Calculated properties

The reaction O-H* + Ru(dmbd)(CO)3 → O-Ru(CO)3(dmbd·H)* (Ru(dmbd)(CO)3 = tricarbonyl(2,3-dimethylbutadiene)ruthenium) on amorphous InGaZnO₄ with 6.9 OH/nm² (lateral cell area 1.16 nm², under 10 Pa of gas) was studied in transition-state theory on optB88-vdW//r²SCAN+rVV10 (remark: r2SCAN+rVV10 missed its lab check on sticking probabilities; a lower path may exist; one patch of a glass that a learned potential made; the slab has a lower form; with estimated vibrations), where its common logarithm of the forward reaction rate coefficient (per second, from the adsorbed state) at 250 °C equals -4.1. The reaction MoOF3* + H2 → MoHF3(OH)* on AlN(0001) with every outermost Al atom capped by NH₂ or NH₃ in a 3:1 ratio, after MoOF₄ reacts at N-H* to give N-MoOF₃* and HF (surface cell area 1.00 nm²) was studied in optB88-vdW//r²SCAN+rVV10 (remark: not checked against measurements; the adsorbed and transition states count from slightly different forms of the surface; the polar slab has an unscreened field; the precursor's own reaction is doubtful; the reference surface relaxed to a lower form), where its ΔE‡ (from the adsorbed state) equals 1.85 eV. The reaction Mo(PhEt)2 → Mo(PhEt)* + PhEt (with further changes of bonds; Mo(PhEt)2 = bis(ethylbenzene)molybdenum) on dried amorphous SiO2, with strained, exposed Si and 1.4 free OH per nm² (1.45 nm² cell) was studied in optB88-vdW//r²SCAN+rVV10 (remark: r2SCAN+rVV10 missed its lab check on barriers; a lower path may exist; a spin crossing wasn't calculated; one patch of a glass that a learned potential made; other bonds change too; the path was followed in a higher electronic state; the saddle may be that of another motion; the slab has a lower form), where its ΔE‡ (from the adsorbed state) equals 1.08 eV and its TS energy relative to separated reactants equals -0.29 eV. Within r²SCAN+rVV10, the reaction HfCl4 → HfCl4* (between the inhibitors) at a full inhibitor layer of 3-hexyne (bound by hexyne + H* → C6H11*; 2.8 per nm²) on Cu2O(100) with 5.6 bridging OH per nm² (a model of copper's native oxide) (1.43 nm² cell) (remark: not checked against measurements; a lower path may exist; the top may be a constrained point on the way into the layer) is found to have a TS energy relative to separated reactants of -0.13 eV and a ΔE‡ (from the adsorbed state) of 1.37 eV. Within transition-state theory on r²SCAN+rVV10, the reaction C6H5* + H2 → C6H6 + H* at a full inhibitor layer of C6H6 (bound by C6H6 → C6H5* + ½ H2; 2.6 per nm²) on Mo (110), bare (lateral cell area 1.54 nm², under 10 Pa of gas) (remark: this method missed its lab check on layers' densities and losses; a lower path may exist; the loss may only thin the layer) is found to have a log10 of net reaction events per site per second at 150 °C, disregarding competing reactions of -11.1, a log10 of net reaction events per site per second at 250 °C, disregarding competing reactions of -6.2, a log10 of net reaction events per site per second at 350 °C, disregarding competing reactions of -4.0 and a log10 of net reaction events per site per second at 450 °C, disregarding competing reactions of -2.6. Within RPBE//r²SCAN+rVV10, the reaction HfCp(NMe2)3 → C11H22HfN3* + H* (by C-H scission; HfCp(NMe2)3 = (cyclopentadienyl)tris(dimethylamido)hafnium) on Cu (100), bare (surface cell area 1.01 nm²) (remark: r2SCAN+rVV10 missed its lab check on barriers; crowded by its periodic images; the adsorbed molecule has a nearly broken bond) is found to have a ΔE‡ (from the adsorbed state) of 1.47 eV. Within transition-state theory on rev-vdW-DF2//r²SCAN+rVV10, MoOCl4 adsorbed on bare NiAl(110) (0.92 nm² cell, gas at 10 Pa) (remark: not checked against measurements) is found to have a log10 of the equilibrium fractional coverage by the intact molecule at 250 °C, ignoring reactions of 0.0. The reaction O-H* + Ru(tmm)(CO)3 → O-Ru(CO)3(tmm·H)* (Ru(tmm)(CO)3 = tricarbonyl(trimethylenemethane)ruthenium) on hydroxylated hexagonal La2O3(0001), with 10.0 OH per nm² (1.20 nm² cell, gas at 10 Pa) was studied in transition-state theory on ωB97M-V//r²SCAN+rVV10 (remark: r2SCAN+rVV10 missed its lab check on sticking probabilities; includes a rearrangement of the surface; the saddle may be that of another motion; the slab has a lower form; the surface has many forms, and lower ones may exist; with estimated vibrations), where its common logarithm of the forward reaction rate coefficient (per second, from the adsorbed state) at 250 °C equals 0.4. The reaction Cl* + MoF6 → F* + MoF5Cl on m-HfO₂(-111) with surface chlorine in both bridging (6.9 nm⁻²) and terminal (2.3 nm⁻²) positions (lateral cell area 1.31 nm², under 10 Pa of gas) was studied in transition-state theory on ωB97M-V//r²SCAN+rVV10 (remark: r2SCAN+rVV10 missed its lab check on sticking probabilities; includes the strain of a crowded layer; the saddle covers only part of the step), where its Arrhenius activation energy E_a with the adsorbed state as initial state, T = 250 °C equals 0.79 eV, its common logarithm of the forward reaction rate coefficient (per second, from the adsorbed state) at 250 °C equals 2.7, its log10 of the reverse rate constant in s⁻¹ at 250 °C equals 4.0 and its log10 of the reactive sticking coefficient at 250 °C equals -10.4. Bis(2,4-dimethylpentadienyl)ruthenium adsorbed on amorphous Al2O3 with 7.2 OH per nm² (2.22 nm² cell, gas at 10 Pa) was studied in transition-state theory on ωB97M-V//r²SCAN+rVV10 (remark: not checked against measurements; one patch of a glass that a learned potential made; the slab has a lower form), where its log10 of the equilibrium fractional coverage by the intact molecule at 250 °C, ignoring reactions equals -3.0. Within transition-state theory on optB88-vdW//r²SCAN+rVV10, the reaction Ru(tmm)(CO)3 → C7H5O3Ru* + H* (by C-H scission; Ru(tmm)(CO)3 = tricarbonyl(trimethylenemethane)ruthenium) at a full inhibitor layer of butanoic acid (bound by nPrCOOH → C4H7O2* + ½ H2; 6.3 per nm²) on Ru (0001), bare (lateral cell area 1.57 nm², under 10 Pa of gas) (remark: not checked against measurements; from a constrained structure, not a true saddle; the inhibitors move aside, over an unknown barrier; with estimated vibrations) is found to have a common logarithm of the forward reaction rate coefficient (per second, from the adsorbed state) at 250 °C of -58.5. Within transition-state theory on rev-vdW-DF2//r²SCAN+rVV10, the reaction Ru(acac)2(CO)2 → Ru(acac)2(CO)* + CO (Ru(acac)2(CO)2 = bis(acetylacetonato)dicarbonylruthenium) on amorphous Si₃N₄ surface with 4.3 NH₂ nm⁻² and 4.3 NH nm⁻² (lateral cell area 2.33 nm², under 10 Pa of gas) (remark: this method missed its lab check on sticking probabilities; its edge-sharing tetrahedra may be unusually reactive; one patch of a glass that a learned potential made; the saddle may be that of another motion; the slab has a lower form; with estimated vibrations) is found to have a common logarithm of the forward reaction rate coefficient (per second, from the adsorbed state) at 250 °C of -8.3. Within r²SCAN+rVV10, the reaction LaCp3 → C15H14La* + H* (by C-H scission, on the surface's metal atoms; LaCp3 = tris(cyclopentadienyl)lanthanum) at a full inhibitor layer of butanethiol (bound by BuSH → C4H9S* + ½ H2; 5.6 per nm²), less one molecule per cell, on clean TiN(100) surface (surface cell area 1.78 nm²) (remark: not checked against measurements; from a constrained structure, not a true saddle; the inhibitors move aside, over an unknown barrier; the reference layer relaxed to a lower form) is found to have a TS energy relative to separated reactants of 2.66 eV, a ΔE‡ (from the adsorbed state) of 3.49 eV and a ΔE_TS, inhibited minus uninhibited surface, each at its best site of 2.79 eV. Within transition-state theory on r²SCAN+rVV10, the reaction C4H9S* + NH3 → BuSH + NH2* at a full inhibitor layer of butanethiol (bound by BuSH → C4H9S* + ½ H2; 6.1 per nm²) on W (110), bare (lateral cell area 1.48 nm², under 10 Pa of gas) (remark: this method missed its lab check on layers' densities and losses; includes a rearrangement of the surface) is found to have an Arrhenius activation energy E_a with the adsorbed state as initial state, T = 250 °C of 1.18 eV, a log₁₀ of the Arrhenius prefactor for the surface reaction starting from the adsorbed state, in s⁻¹, at 250 °C of 13.1 and a common logarithm of the forward reaction rate coefficient (per second, from the adsorbed state) at 250 °C of 1.7. Within r²SCAN+rVV10, H2 adsorbed on hydroxylated monoclinic ZrO2(-111), with 4.5 bridging OH per nm², carrying the product of O-H* + Ru(PhEt)(Et-chd) → O-Ru(PhEt)(Et-chd·H)* (surface cell area 1.33 nm²) is found to have a Δμ per cell on adsorption (positive for positive end outward) of 0.11 e Å, a ΔZPE for adsorption of 0.08 eV and an adsorption entropy from harmonic vibrational frequencies at 250 °C and 1 bar of -94 J/(mol K). Within transition-state theory on optB88-vdW//r²SCAN+rVV10, the reaction Ru(EtCp)2 → Ru(EtCp)* + EtCp* (Ru(EtCp)2 = bis(ethylcyclopentadienyl)ruthenium) at a full inhibitor layer of (dimethylamino)trimethylsilane (bound by SiMe3(NMe2) → SiC5H14N* + ½ H2; 1.9 per nm²), less one molecule per cell, on Ir (111), bare (lateral cell area 1.59 nm², under 10 Pa of gas) (remark: not checked against measurements; from a constrained structure, not a true saddle; with estimated vibrations) is found to have an Arrhenius activation energy E_a with the adsorbed state as initial state, T = 250 °C of 0.51 eV, a common logarithm of the forward reaction rate coefficient (per second, from the adsorbed state) at 250 °C of 7.8, a log10 of the reverse rate constant in s⁻¹ at 250 °C of 5.7 and a log10 of the forward rate per site in s⁻¹ at 250 °C, ignoring the reverse reaction of 4.1. The reaction O-[C6H11]* + Ru(EtCp)2 → O-Ru(EtCp)* + [C6H11]EtCp* (Ru(EtCp)2 = bis(ethylcyclopentadienyl)ruthenium) at a full inhibitor layer of 3-hexyne (bound by hexyne + H* → C6H11*; 2.8 per nm²), less one molecule per cell, on wz-CoO(0001) with 5.7 bridging OH nm⁻², as a model of the native oxide on cobalt (surface cell area 1.40 nm²) was studied in HSE06-D3(BJ)//r²SCAN+rVV10 (remark: not checked against measurements), where its reaction energy before product desorption, relative to the separated reactants equals 1.36 eV. Within rev-vdW-DF2//r²SCAN+rVV10, tricarbonyl(trimethylenemethane)ruthenium adsorbed on a full inhibitor layer of butylphosphonic acid (bound by BuPO3H2 + OH* → PC4H10O3* + H2O; 4.7 per nm²), less one molecule per cell, on amorphous Ta₂O₅ with 4.7 OH/nm² (surface cell area 1.27 nm²) (remark: not checked against measurements; one patch of a glass that a learned potential made; the reference layer relaxed to a lower form; the slab has a lower form) is found to have a molecular adsorption energy (negative if bound) of -0.57 eV. Within transition-state theory on HSE06-D3(BJ)//r²SCAN+rVV10, H2 adsorbed on a-WO₃ (4.1 OH nm⁻²), modelling the native oxide of tungsten, bearing the surface product of O-H* + MoOF₄ → O-MoOF₃* + HF (surface cell area 1.46 nm²) (remark: not checked against measurements; one patch of a glass that a learned potential made; the precursor's own reaction is doubtful) is found to have a log10 of the rate coefficient for molecular desorption in s⁻¹ at 250 °C of 13.0, a log10 of the rate coefficient for molecular desorption in s⁻¹ at 350 °C of 12.9 and a log10 of the rate coefficient for molecular desorption in s⁻¹ at 450 °C of 12.8. Within r²SCAN+rVV10, the reaction Ru(CO)3(tmm·H)* + H2 → Ru(CO)2(tmm·H)(H2)* + CO on amorphous MoO3 with 4.1 OH per nm² (a model of molybdenum's native oxide), carrying the product of O-H* + Ru(tmm)(CO)3 → O-Ru(CO)3(tmm·H)* (surface cell area 1.46 nm²) (remark: one patch of a glass that a learned potential made) is found to have a length of the Ru-H bond created by the reaction, measured in the product of 1.79 Å. The reaction Hf(NMe2)4 → C8H23HfN4* + H* (by C-H scission; Hf(NMe2)4 = tetrakis(dimethylamido)hafnium) at a full inhibitor layer of butanal (bound by butanal → C4H7O* + ½ H2; 5.4 per nm²) on bare Pt(111) (1.67 nm² cell) was studied in r²SCAN+rVV10 (remark: an unconfirmed saddle; the inhibitors move aside, over an unknown barrier; the reference layer relaxed to a lower form), where its atoms-in-molecules (AIM) charge of the reacting C atom at the transition state equals 0.58 e and its atoms-in-molecules (AIM) charge of the reacting H atom at the transition state equals -0.04 e. H2 adsorbed on a full inhibitor layer of butylphosphonic acid (bound by BuPO3H2 + H* → PC4H10O3* + H2; 5.1 per nm²) on Si(100) (2×1) reconstructed surface with every dimer atom capped by one H (surface cell area 1.18 nm²) was studied in r²SCAN+rVV10 (remark: this method missed its lab check on layers' densities and losses), where its molecular adsorption energy (negative if bound) equals -0.04 eV. Within transition-state theory on rev-vdW-DF2//r²SCAN+rVV10 (no better than guessing on published processes), the initial uptake of dicarbonyl(cyclopentadienyl)cobalt with no inhibitor on Cu(111) (clean) vs. a-SiO₂ (4.1 OH nm⁻²) (precursor pressure of 10 Pa) (remark: this method missed its lab check on sticking probabilities; first steps on ideal surfaces, not a film's selectivity; one patch of a glass that a learned potential made; the limits are for a further step that takes 1 s or no time; the slab has a lower form; this approach missed its lab check on selectivity; uptake on Cu(111) may be too high; uptake on SiO2 may be too low) is found to have a log10 uptake-rate ratio, Cu(111) over SiO₂, at 150 °C (lower bound) of 13.2, a log10 uptake-rate ratio, Cu(111) over SiO₂, at 250 °C (lower bound) of 8.3, a log10 uptake-rate ratio, Cu(111) over SiO₂, at 350 °C (lower bound) of 7.0, an upper limit of the log10 uptake-rate ratio Cu(111)/SiO₂ at 150 °C of 18.4, an upper limit of the log10 uptake-rate ratio Cu(111)/SiO₂ at 250 °C of 15.7 and an upper limit of the log10 uptake-rate ratio Cu(111)/SiO₂ at 350 °C of 13.5. Within transition-state theory on rev-vdW-DF2//r²SCAN+rVV10 (no better than guessing on published processes), the initial uptake of Co(CO)3(NO) with no inhibitor on bare Ru(0001) versus amorphous SiO2 with 4.1 OH per nm² (precursor at 10 Pa) (remark: this method missed its lab check on sticking probabilities; first steps on ideal surfaces, not a film's selectivity; one patch of a glass that a learned potential made; the slab has a lower form; this approach missed its lab check on selectivity; uptake on Ru(0001) may be too high) is found to have a log10 of the uptake rate ratio of Ru(0001) to SiO₂ at 150 °C of 15.1, a log10 of the uptake rate ratio of Ru(0001) to SiO₂ at 250 °C of 12.9 and a log10 of the uptake rate ratio of Ru(0001) to SiO₂ at 350 °C of 11.3.